## Ti2Rh3Cu (P-3m1), (10-10) surface, 7.4 Å film
r2SCAN+SOC results
workfunction: 4.09 eV

## (010) Mo5 Nb1 surface (C2/m, No. 12), 4.5 Å slab
GGA-PBEsol results
workfunction: 4.46 eV

## Pd4BiAs3 (Imm2), (010) surface, 18.0 Å film
TM results
workfunction: 4.97 eV

## (110) Mo13 V2 surface (P-1, No. 2), 8.3 Å slab
HSE12s results
workfunction: 3.68 eV